adsorbate-free Si(111) (2×2) surface with adatoms and rest atoms, surface Si atom (bonded to 3 Si, and to Hf of the adsorbate; 1.0 Å below the adsorbate-free surface's top heavy atom) beside intact adsorbed HfCl4, adsorbed at an areal density of 0.65/nm² by r2SCAN ΔSCF on r2SCAN+rVV10 geometries (remark: its lab check passed, but had no case like this; the real surface's full reconstruction is left out; partly dissociated, with a bond stretched by over 18%; at best metastable, as a reacted form is lower) => EB(Si 2p3/2) (adsorbate-free surface E_vac = 0, calibrated to one experimental line) 103.78 eV, ΔBE(Si 2p3/2) vs. the substrate peak -0.29 eV, Si 2p3/2 initial-state shift vs. the substrate line -0.38 eV, final-state term of ΔEB(Si 2p3/2) relative to the substrate peak 0.09 eV